A (100)-oriented film of SrInN (~10 Å thick, indexed on the ordered crystal's axes, outermost In replaced by Li) was studied in MS0, where its electron work function equals 2.38 eV.
Within HSE, the (10-11) surface plane of MgAg3In3 (No. 148) (d_slab = 12.7 Å) is found to have a calculated band-gap energy of 0.00 eV.